Computed values

With ωB97X-D3(BJ), we obtain for gaseous TiF4 (name: titanium tetrafluoride) a Ti–F distance (center to ligand) of 1.744 angstrom, a smallest angle subtended at titanium by two bonded fluorine atoms of 109 degrees and a largest F–Ti–F bond angle of 110 degrees.